Q: What does HSE06 give for Cs4MgAs2 in #166?
A: The calculated band gap is 0.98 eV.

Task: estimate the HSE06 result for ZrIrCo4 in #216.
Answer: calculated band gap 0.00 eV

Task: estimate the DD-PBE0 result for C3H7PO2 in #2 (at 4 GPa).
Answer: calculated band gap 6.64 eV

Task: estimate the r2SCAN result for Sc3Ga2N5 in #119.
Answer: calculated band gap 2.47 eV

Q: What does HSE06 give for Ca5S4Se in #12 (+0.75% shear strain between [001] and [010])?
A: The calculated band gap is 3.26 eV.

Task: estimate the PBEsol result for CdZn4Se3Te2 in Cm (+0.8% biaxial strain in the (001) plane).
Answer: calculated band gap 0.71 eV

Task: estimate the HSE06 result for NiPtAg4Cu10 in #6 (+3% uniaxial strain along [001], other dimensions held).
Answer: calculated band gap 0.00 eV

Q: What does HSE06@PBE give for InAlPAs in #25?
A: The calculated band gap is 1.79 eV.